Computed values

| formula | case | method | remark | result |
|---|---|---|---|---|
| Cu_3 on F-terminated TiN(111), F filling every site of the next N layer | lowest form found, unreacted with the surface | DFT (PBEsol) | the same calculation in r2SCAN+rVV10 missed its lab check; the intact adatom is only metastable; a cluster changed between flat and heaped in this method; an idealized termination | energy released per atom when isolated adatoms aggregate into the cluster (positive if exothermic) 1.46 eV; E_(N−1) + E_1 − E_N (adsorbed clusters and isolated adatom) 1.95 eV |
| Sb_6 adsorbed on TMS-functionalized α-cristobalite SiO2(101) (2.4 O-TMS and 2.4 OH groups per nm²) | lowest form found, unreacted with the surface | r2SCAN+rVV10 | this method missed its lab check; an atom lies within the surface; may include a change of the surface itself; includes the cost of raising sunken adatoms to the surface | energy released per atom when isolated adatoms aggregate into the cluster (positive if exothermic) 2.08 eV; E_(N−1) + E_1 − E_N (adsorbed clusters and isolated adatom) 2.46 eV |
| Nb6/Ta(110) | lowest form found, unreacted with the surface | r2SCAN+rVV10 | this method missed its lab check | energy released per atom when isolated adatoms aggregate into the cluster (positive if exothermic) 0.60 eV; E_(N−1) + E_1 − E_N (adsorbed clusters and isolated adatom) 0.83 eV; energy per atom relative to the bulk metal 0.34 eV; E_b/n relative to isolated gas-phase atoms (positive = bound) 6.42 eV; fragmentation energy into adsorbed clusters of 4 and 2 atoms 1.05 eV; fragmentation energy into adsorbed clusters of 3 and 3 atoms 1.11 eV |
| Sb_6 on bare Ge(100)-p(2×2) with tilted (buckled) dimers | lowest form found, unreacted with the surface | r2SCAN+rVV10 | this method missed its lab check; may include a change of the surface itself; the intact adatom is only metastable | energy released per atom when isolated adatoms aggregate into the cluster (positive if exothermic) 0.59 eV; E_(N−1) + E_1 − E_N (adsorbed clusters and isolated adatom) 1.27 eV |
| a 4-atom Ta cluster on bare ZrN(100) | lowest form found, unreacted with the surface | r2SCAN+rVV10 | this method missed its lab check | energy released per atom when isolated adatoms aggregate into the cluster (positive if exothermic) 1.75 eV; E_(N−1) + E_1 − E_N (adsorbed clusters and isolated adatom) 3.30 eV; energy per atom relative to the bulk metal 1.74 eV; E_b/n relative to isolated gas-phase atoms (positive = bound) 6.56 eV; fragmentation energy into adsorbed clusters of 2 and 2 atoms 2.94 eV |
| Pd6/Al(111) | lowest form found, unreacted with the surface | DFT (PBEsol) | the same calculation in r2SCAN+rVV10 missed its lab check; a larger cell may hold a lower, longer shape; rests on an intact structure that is metastable against reacting with the surface | energy released per atom when isolated adatoms aggregate into the cluster (positive if exothermic) 0.25 eV; E_(N−1) + E_1 − E_N (adsorbed clusters and isolated adatom) 0.37 eV; energy per atom relative to the bulk metal -0.48 eV; E_b/n relative to isolated gas-phase atoms (positive = bound) 4.92 eV; fragmentation energy into adsorbed clusters of 4 and 2 atoms 0.51 eV; fragmentation energy into adsorbed clusters of 3 and 3 atoms 0.48 eV |
| 6-atom tin cluster on oxygen-covered W(110) (1/2 monolayer, three-fold hollows, 2×1) | lowest form found, unreacted with the surface | DFT (PBEsol) | the same calculation in r2SCAN+rVV10 missed its lab check; the flat form isn't level | energy released per atom when isolated adatoms aggregate into the cluster (positive if exothermic) -0.03 eV; E_(N−1) + E_1 − E_N (adsorbed clusters and isolated adatom) 0.06 eV; fragmentation energy into adsorbed clusters of 3 and 3 atoms -0.22 eV |
| niobium cluster (n = 3) on a bare AlN(10-10) substrate | lowest form found, unreacted with the surface | r2SCAN+rVV10 | this method missed its lab check; the flat form isn't level | energy released per atom when isolated adatoms aggregate into the cluster (positive if exothermic) 1.17 eV; E_(N−1) + E_1 − E_N (adsorbed clusters and isolated adatom) 2.29 eV; energy per atom relative to the bulk metal 1.86 eV; E_b/n relative to isolated gas-phase atoms (positive = bound) 4.90 eV |
| Nb_5 on single-layer WS2 | lowest form found, unreacted with the surface | rev-vdW-DF2 | the same calculation in r2SCAN+rVV10 missed its lab check; the intact adatom is only metastable | energy released per atom when isolated adatoms aggregate into the cluster (positive if exothermic) 2.51 eV; E_(N−1) + E_1 − E_N (adsorbed clusters and isolated adatom) 3.48 eV |
| cluster of 4 zinc atoms on an octahedrally coordinated (1T) HfS2 monolayer | lowest form found, unreacted with the surface | rev-vdW-DF2 | the same calculation in r2SCAN+rVV10 missed its lab check | energy released per atom when isolated adatoms aggregate into the cluster (positive if exothermic) 0.32 eV; E_(N−1) + E_1 − E_N (adsorbed clusters and isolated adatom) 0.47 eV; energy per atom relative to the bulk metal 0.62 eV; E_b/n relative to isolated gas-phase atoms (positive = bound) 0.48 eV; fragmentation energy into adsorbed clusters of 2 and 2 atoms 1.01 eV |
| a 4-atom Re cluster on monolayer h-BN | lowest form found, unreacted with the surface | r2SCAN+rVV10 | this method missed its lab check; the flat form isn't level | energy released per atom when isolated adatoms aggregate into the cluster (positive if exothermic) 3.15 eV; E_(N−1) + E_1 − E_N (adsorbed clusters and isolated adatom) 5.08 eV; energy per atom relative to the bulk metal 4.59 eV; E_b/n relative to isolated gas-phase atoms (positive = bound) 3.37 eV; fragmentation energy into adsorbed clusters of 2 and 2 atoms 5.25 eV |
| a 3-atom Mg cluster on bare β-Si3N4(0001) | lowest form found, unreacted with the surface | DFT (PBEsol) | the same calculation in r2SCAN+rVV10 missed its lab check; the intact adatom is only metastable; the surface is metastable, as it has a lower form | energy released per atom when isolated adatoms aggregate into the cluster (positive if exothermic) 0.00 eV; E_(N−1) + E_1 − E_N (adsorbed clusters and isolated adatom) -0.04 eV |
| Ir_6 on clean monoclinic ZrO2(-111) | lowest form found, unreacted with the surface | r2SCAN+rVV10 | this method missed its lab check; rests on an intact structure that is metastable against reacting with the surface; the program warned about an electronic state | energy released per atom when isolated adatoms aggregate into the cluster (positive if exothermic) 2.02 eV; E_(N−1) + E_1 − E_N (adsorbed clusters and isolated adatom) 2.25 eV; fragmentation energy into adsorbed clusters of 4 and 2 atoms 2.65 eV; fragmentation energy into adsorbed clusters of 3 and 3 atoms 2.57 eV |
| manganese cluster (n = 6) on a bare TaN(100) substrate in the distorted cubic phase | lowest form found, unreacted with the surface | r2SCAN+rVV10 | this method missed its lab check; a larger cell may hold a lower, longer shape; rests on an intact structure that is metastable against reacting with the surface; the slab's magnetism may be an artefact; a soft, vacancy-free slab, unlike the real crystal | energy released per atom when isolated adatoms aggregate into the cluster (positive if exothermic) 0.69 eV |
| 2-atom Ag cluster on bare C54-TiSi2(001) | lowest form found, including any reaction with the surface | DFT (PBEsol) | the same calculation in r2SCAN+rVV10 missed its lab check; may include a change of the surface itself; it reacts with the surface, and a lower structure may well be missing; the thin slab distorts; the surface is metastable, as it has a lower form | energy released per atom when isolated adatoms aggregate into the cluster (positive if exothermic) -0.30 eV; energy per atom relative to the bulk metal 0.36 eV; E_b/n relative to isolated gas-phase atoms (positive = bound) 2.73 eV |
| aluminum cluster (n = 6) on a bare GaN(10-10) substrate | lowest form found, unreacted with the surface | HSE06+D3(BJ)//r2SCAN+rVV10 | the same calculation in r2SCAN+rVV10 missed its lab check; the intact adatom is only metastable; a larger cell may hold a lower, longer shape; the flat form isn't level | energy released per atom when isolated adatoms aggregate into the cluster (positive if exothermic) 0.71 eV |